formula  theory  work of separation [J/m²]  shortest distance across [Å]  interface dipole [eV]
tetragonal HfO2(100)/hexagonal Li3N(10-10)  r2SCAN+rVV10  1.81  1.72  1.42
trigonal Rb2PtC2(11-20)/monoclinic ZnV2O6(10-1)  r2SCAN+rVV10  0.87  2.45  -2.65